First-principles data

Formula, Case, Functional, Remark, Stable charge state across the SnO band gap [e]
an O vacancy with added H near the interface of amorphous Al2O3 on SnO(001), 2.7 Å into the SnO from interface 1, HSE06+D3(BJ), one site in one model; shallow levels aren't counted; the passivant doesn't stay bonded at the defect; includes a wider rearrangement of the stack; its depth differs with its charge, 3